{"compound": "Zn-substituted 3C-SiC (F-43m) at a doping level of 1.5×10²¹ atoms/cm³ (3.12% of Si lattice positions)", "system": "neutral impurities periodically arranged on sites of -43m symmetry, cell dimensions from r2SCAN for the undoped crystal", "method": "r2SCAN meta-GGA", "remark": "not checked against measurements", "mean nearest-neighbor distance of Zn [Å]": 2.039, "displacement of Zn from the lattice site [Å]": 0.00, "magnetic moment per dopant [μB]": 2, "mean nearest-neighbor distance of the replaced atom in the undoped host [Å]": 1.887}